DFT results

Task: estimate the hybrid DFT (HSE06) result for rock-salt ZnO.
Answer: HSE06 conduction-band complexity factor 1.0, conduction-band DOS effective mass from HSE06 0.23 m_0, minimum eigenvalue of the electron effective mass tensor at the HSE06 level 0.23 m_0, effective mass m* of electrons along the axis of largest mass from the HSE06 hybrid functional 0.23 m_0, assured Nv*K* for electrons (HSE06) 1.0 and assured conduction-band density of states effective mass at the HSE06 level 0.23 m_0